Computed values

We ran r2SCAN+rVV10//rev-vdW-DF2 on Cu(cyclo[CH2CH2CHCHCH2CHCHCH]) adsorbed on Al/Cu-terminated η2-CuAl(001) (axes b < c < a) (remark: the same calculation in rev-vdW-DF2 missed its lab check) and found that its formation energy, ΔE$_{form}$, using solid Cu, CH$_{4}$ gas and H$_{2}$ gas as references is 8.91 eV.
When a chromium-for-gallium substitution in GaP (charge -2, spin 5/2, about Td symmetry, nucleus: Ga with 4 P at 2.36 to 2.37 Å, 5.44 Å from the atom with the most spin, mean of 6 alike) is calculated with HSE06 (remark: the isotropic part lacks core polarization), the ⁶⁹Ga principal hyperfine coupling constant (smallest in magnitude) is 0.90 MHz, the ⁶⁹Ga principal hyperfine coupling constant (second largest in magnitude) is 0.96 MHz and the largest-magnitude principal value of the ⁶⁹Ga hyperfine tensor is 1.23 MHz.
We ran HSE06 ΔSCF on r2SCAN+rVV10 geometries on a C atom (bonded to H, 2 C and Hf; one of 2 alike) of intact adsorbed HfCp(NMe2)3 on monoclinic ZrO$_{2}$(-111) hydroxylated to 4.5 bridged OH groups/nm² (θ = 0.75 nm⁻²) (remark: not checked against measurements; partly dissociated, with a bond stretched by over 18%; at best metastable, as a reacted form is lower; a bond of the surface opens) and found that its C 1s XPS chemical shift vs. C bonded to H, 2 C and Hf in the free HfCp(NMe2)3 molecule is -1.70 eV.
When an I atom (bonded to Hf of the surface) of intact adsorbed SiI4 on hydroxyl-covered monoclinic HfO$_{2}$(-111) with OH densities of 2.3 nm⁻² (terminal) and 2.3 nm⁻² (bridging) (θ = 0.76 nm⁻²) is calculated with PBEsol ΔSCF on r2SCAN+rVV10 geometries (remark: its lab check passed, but had no case like this; partly dissociated, with a bond stretched by over 18%; at best metastable, as a reacted form is lower), the I 3d5/2 binding energy (referenced to the vacuum level of the adsorbate-free surface, calibrated to one measured line) is 624.09 eV.
We ran rev-vdW-DF2 on the band of the symmetric Si-N stretch of NH bonded to two Si (mixed with the rock of SiH3 bonded to N; skeletal bend at SiH3 bonded to N; one mode per cell) at the reacting site after the step N-H* + SiH3(NiPr2) → N-SiH3* + HNiPr2 on (0001)-oriented β-Si$_{3}$N$_{4}$ with 6.0 NH$_{2}$ and 6.0 NH surface species per nm² (supercell cross-section 1.5 nm²) (remark: not checked against measurements; the product may have lower forms) and found that its out-of-plane IR intensity per cell is 10 km/mol.
When the elementary step AlClI$_{3}$* → AlI$_{3}$* + Cl* on D0₂₃-type ZrAl$_{3}$(110) with Al termination is calculated with harmonic transition-state theory on RPBE//rev-vdW-DF2 (remark: an earlier saddle may be higher), the log10 of the forward rate constant in s⁻¹ at 200 °C is 3.0, the log10 of the forward rate constant in s⁻¹ at 300 °C is 4.6, the log10 of the forward rate constant in s⁻¹ at 400 °C is 5.8 and the log10 of the reverse rate coefficient in s⁻¹ per surface site at 300 °C, for unit coverages of the reacting species is -3.4.
We ran r2SCAN on a germanium-for-silicon substitution complexed with interstitial sodium in α-quartz SiO$_{2}$ (P3$_{2}$21, trigonal) (total magnetization (μB): 1 for q = 0, 0 for q = -1, metastable minimum for q = -1) (remark: one charge is never the lowest (negative U); such energies were too low in their lab check) and found that its E$_{em}$ for electron capture at q = 0 (vertical, if radiative) is 0.35 eV, its vertical photoionisation energy for electron release from charge state -1 is 3.76 eV, its vertical emission energy for recombination of a valence band hole with the defect in charge state -1 is 2.85 eV and its Franck-Condon photoionization energy for hole release from charge 0 is 6.26 eV.
We ran HSE06 on a Si atom (bonded to 3 O at 1.61 to 1.62 Å and 1 N at 1.73 Å; 2.1 Å from the defect's centre; 1.7 Å into the amorphous SiO2 from the interface) at an N dangling bond (backed by two Si) with added F (charge 0; 2.1 Å into the amorphous SiO2 from the interface) in a stack of (001) silicon with a nitrided SiO$_{2}$ dielectric (remark: one small model of the interface) and found that its ground-state intrinsic atomic orbital (IAO) charge on the silicon atom is 1.75 e.
When an O atom (bonded to 2 In and 2 Ga; 3.76 Å from the defect) at interstitial H (charge +1; as a hydroxyl; nearest metals In at 2.5 Å, Zn at 2.5 Å, Zn at 2.8 Å, In at 2.9 Å and In at 3.0 Å) in non-crystalline In–Ga–Zn oxide with [In]:[Ga]:[Zn] = 3:2:1 is calculated with LAK on r2SCAN geometries (remark: such values missed their lab check; a learned potential made the glass), the ¹⁷O quadrupole coupling constant (C_Q) is 2.62 MHz.
When an ordered monolayer of the phosphonic acid C12H27O3P (R-PO(OH)2 → RPO3H* + H*, R = dodecyl, H* on a surface anion) on bare β-Ga2O3(010) (4.37 molecules per nm², 3 per cell) is calculated with optB88-vdW on rev-vdW-DF2 geometries (remark: not checked against measurements; the uncoated surface has a lower, rebuilt form; protons moved, so the layer isn't quite the equation's product), the monolayer formation energy per molecule from the uncoated substrate and the vapor (negative values favorable) is -4.67 eV.
When a hafnium-for-aluminum substitution complexed with interstitial hydrogen in AlN (charge +1, spin 1/2, about Cs symmetry, nucleus: Al with 4 N at 1.88 to 1.90 Å, 3.91 Å from the atom with the most spin, mean of 2 alike) is calculated with HSE06 (remark: this charge is never the stable one; the isotropic part lacks core polarization), the ²⁷Al isotropic hyperfine coupling constant is 25.2 MHz and the ²⁷Al anisotropic hyperfine constant b (A∥ = a + 2b) is 3.16 MHz.
When a regular Si-Si bond with added H and OH near the interface of SiO2 on Si0.5Ge0.5(001) strained to Si (located in Si$_{0.5}$Ge$_{0.5}$, interface 1 at a distance of 1.6 Å) is calculated with HSE06 (remark: one site in one model; its depth differs with its charge), the net spin polarization N↑ − N↓ in charge state 0 is 0.00 μB.
When a single Sb adatom on θ-TaN(0001) carrying a complete NH layer on the next N sites is calculated with rev-vdW-DF2 (remark: not checked against measurements; an idealized termination), the atomic adsorption energy with respect to the isolated atom (negative means binding) is -1.051 eV.
We ran rev-vdW-DF2 on the reaction CH3C(CH)CH3* → CH3C(C)CH3* + H* on Al/Ru-terminated RuAl(110) (remark: this method missed its lab check) and found that its transition-state energy relative to the adsorbed reactant is 0.26 eV.
When the reaction Rh(cod)(Cp)* → Rh(cod)* + (Cp)* on Rh(111) precovered with 1.3 (Cp) per nm² (1.57 nm² cell, cod: 1,5-cyclooctadiene) is calculated with harmonic transition-state theory on optB88-vdW//rev-vdW-DF2 (remark: the same calculation in rev-vdW-DF2 missed its lab check on clean surfaces' barriers; the path may rise further; only an estimate, as no saddle converged; may be too fast, as any rise to the separated fragments isn't counted), the log10 of the forward rate constant in s⁻¹ at 200 °C is 7.2, the log10 of the forward rate constant in s⁻¹ at 300 °C is 8.2 and the log10 of the forward rate constant in s⁻¹ at 400 °C is 8.9.
We ran ωB97M-V//ωB97X-D3(BJ) on the gas-phase ligand exchange NiH(tmeda)Cl + AlH3 → NiH2(tmeda) + AlH2Cl (tmeda: tetramethylethylenediamine) (remark: not checked against measurements; a ground state's spin is unsure) and found that its ΔH$_{TS}$ (298 K, singlet, step 2 of 2, vs. separated reactants) is -135.9 kJ/mol.
We ran PBEsol on a single In adatom at a close-packed step of Ir(100) (remark: the same calculation in r2SCAN+rVV10 missed its lab check on metal adatoms) and found that its energy change on adsorbing a free atom at the step's foot (negative if bound) is -4.797 eV.
We ran r2SCAN on Al-doped ZnSe (F-43m, 3.4×10²⁰ cm⁻³, 1.56% of Zn sites substituted) (periodic charge-neutral doping, pristine r2SCAN lattice constants, SOC not included) (remark: not checked against measurements) and found that its doped-to-undoped band velocity ratio at the Fermi surface, corrected for supercell band folding is 1, its band-unfolding weight on the Fermi surface is 98 %, its Al contribution to the band at the Fermi level is 1.3 % and its replaced-atom character of the undoped band at the Fermi surface is 0.7 %.
When the reaction O-H* + (O)2Zr(C5H5)(NMe2)* → (O)3Zr(C5H5)* + HNMe2 (later ligand exchange; following O-H* + ZrCp(NMe2)3 → O-Zr(C5H5)(NMe2)2* + HNMe2 and then O-H* + O-Zr(C5H5)(NMe2)2* → (O)2Zr(C5H5)(NMe2)* + HNMe2; the grafted Zr is bonded to three O of the surface) on α-Al$_{2}$O$_{3}$(0001) hydroxylated to 15.3 bridging OH/nm² (slab area 1.37 nm² per cell) is calculated with r2SCAN+rVV10 (remark: the proton has already passed before the step; the starting fragment isn't quite the equation's), the zero-point correction to the reaction energy to the separated products is -0.08 eV.
We ran rev-vdW-DF2//r2SCAN+rVV10 on the etch step *NH2 + *NH → *N + NH3(g) (NH3 forming from NH2 and a neighbouring NH; once the site has reacted with 3 HCl) on Mo$_{2}$N(001) (β phase, bare surface) (1.44 nm^2 surface supercell) (remark: not checked against measurements; its electronic state is in doubt; other bonds change too; r2SCAN+rVV10's magnetism here may be an artefact; the initial surface may have a lower form; the surface is metastable, as it has a lower form) and found that its E$_{rxn}$ to the separated products, best site found is 1.46 eV.
We ran B3LYP-D4/C-PCM on the first intermediate in the aqueous cleavage of the B-O bond of B(OH)2-OSi(OH)3 (a cluster model of borosilicate glass) by HF (2 further explicit waters, etchant at 1 mol/L, associative path; at this point: adduct) and found that its internuclear distance of the scissile B–O bond to the leaving group is 1.459 Å, its boron–fluorine distance in the new bond is 1.435 Å and its bond angle between the newly attached and departing groups is 108 degrees.
We ran PBEsol on r2SCAN geometries on vacancy-assisted indium migration in TiN (Fm-3m, cubic) (on the N sublattice, in a pair with one N vacancy) (remark: the same calculation in r2SCAN missed its lab check; an upper bound) and found that its activation energy of diffusion at a fixed vacancy concentration is 3.01 eV.
When an In atom (neighbours O at 2.05, 2.07, 2.10, 2.16 and 2.18 Å; nearest metal Ga at 2.99 Å; 4.82 Å from the defect) at an O vacancy (charge +1; the missing O was bonded to 3 Ga; nearest metals Ga at 1.9 Å, Ga at 2.0 Å, Ga at 2.4 Å, Ga at 2.9 Å and In at 3.7 Å) in amorphous indium-gallium oxide (1:5 In:Ga) is calculated with r2SCAN (remark: a learned potential made the glass; this form is never the stable one in HSE06), the site-projected s spin magnetisation (PAW sphere) is 0.002 electrons, the n$_{p}$↑ − n$_{p}$↓ within the atomic PAW sphere is 0.002 electrons and the d-orbital spin population in the atom's PAW sphere is 0.001 electrons.
When an unsupported (011) nanosheet comprising 8 cationic layers of orthorhombic Pca21-Hf$_{0.5}$Zr$_{0.5}$O$_{2}$ (polar c axis, alternating Hf and Zr planes, 3 O adsorbed as peroxide on each surface per 37 Å² cell) is calculated with r2SCAN+rVV10 (remark: not checked against measurements; the k-mesh can miss a band edge), the electron affinity E$_{vac}$ − E$_{C}$ (bulk E$_{C}$, surface with positive bound polarization charge) is 3.20 eV and the EA (bulk band edge, negative polar face) is 4.37 eV.